Lu3FeO6 (Cmc21)
functional: WC
remark: doubtful: it includes the strain energy of another functional's geometry
ΔHf: -3.0 eV per atom

monoclinic Cu2PbS3 (Cc, #9)
functional: WC
calculated bandgap: 0.0 eV

orthorhombic Cu2ZnGaTe4 (Ama2, #40)
functional: r²SCAN
ΔHf: -0.3 eV per atom

tetragonal ZrNi2Si5 (I4/mmm, #139)
functional: RPA@r2SCAN
ΔHf: -0.1 eV per atom

WCo3 (Pm-3n)
functional: EAM (force field)
elastic constant C11: 351.1 GPa
elastic constant C12: 109.0 GPa
elastic constant C44: -11.73 GPa

rhombohedral Be2BO3H (R-3c, #167), +1.5% biaxial strain parallel to (0001)
functional: mTASK
calculated minimum direct band gap: 9.822 eV

Ag12Sn3Au (Fmm2)
functional: N12
remark: doubtful: it includes the strain energy of another functional's geometry
ΔHf: -0.1 eV per atom

trigonal Tl3ClBr2 (P-3m1, #164)
functional: SCAN
cell volume per atom: 35 Å3/atom

tetragonal ordered Mg0.5Zn1.5La (P4/mmm, #123)
functional: r2SCAN+SOC
ΔHf: -0.2 eV per atom

rhombohedral In3Ga4Sb4As3 (R3m, #160), +2.4% biaxial strain parallel to (0001)
functional: HSE
calculated bandgap: 0.0 eV

tetragonal KGaPbS4 (I-4, #82), with the lattice vectors of KGaSnS4
functional: SevenNet-l3i5 (machine-learned potential)
Voigt–Reuss–Hill shear modulus: 6.97 GPa
VRH Young's modulus: 18.71 GPa
elastic constant C11: 36.86 GPa
elastic constant C12: 16.18 GPa
elastic constant C13: 15.53 GPa
elastic constant C33: 20.06 GPa

orthorhombic inverse perovskite Sr3SiO
functional: GGA-PBEsol
remark: doubtful: the gap is so narrow that the bands may be inverted
harmonic mean of the directional hole effective masses: 0.143 m_e